First-principles data

formula  space group  method  formation energy per atom [eV atom⁻¹]
TmCoIn5  P4/mmm  r2SCAN  -0.28